Crystal; System; Method; Remark; Minimum adsorbate–surface Al–Cu distance [Å]; Minimum adsorbate–surface H–Cu distance [Å]; Intra-adsorbate Al–H bond length [Å]; Maximum Al-O bond length within the adsorbate [Å]; Intra-adsorbate O–C bond length [Å]; Longest C-C bond length in the adsorbate [Å]
AlH₂(hfac) on Cu(111); hfac: hexafluoroacetylacetonate; rev-vdW-DF2; a bond is so stretched that an adsorbate may be little more than its pieces; 2.39; 1.69; 1.71; 1.82; 1.30; 1.52